We ran r2SCAN+rVV10 on Bi2MnTe4(0001) [No. 166] (Te-terminated, with Bi beneath, from the bulk band edges) and found that its electron affinity is 4.0 eV.
We ran r2SCAN on TmP5(010) [No. 11] (P-terminated, with P and P beneath, from the bulk band edges) (remark: 4f levels left out) and found that its electron affinity is 5.1 eV.
When Cu3TiO4(11-1) [No. 10] (O-terminated, with O and Cu3Ti beneath, from the bulk band edges) is calculated with r2SCAN+U, the electron affinity is 4.3 eV.
When Ca2Fe7O11(001) [No. 12] (O-terminated, with Fe beneath, from the bulk band edges) is calculated with HSE06, the electron affinity is 4.2 eV.
We ran r2SCAN on Sr4(CN2)N2(101) [No. 62] (Sr-terminated, with N, N (out of CN), Sr, C (out of CN) and 2 N beneath, from the bulk band edges) and found that its electron affinity is 0.7 eV.
When BaCrF6(11-1) [No. 12] (terminated by 2 F, with BaCrF2 beneath, from the bulk band edges) is calculated with r2SCAN+U, the electron affinity is 7.0 eV.
When MoSi2O6(100) [No. 15] (terminated by 2 O, with Si beneath, from the bulk band edges) is calculated with r2SCAN+U, the electron affinity is 4.8 eV.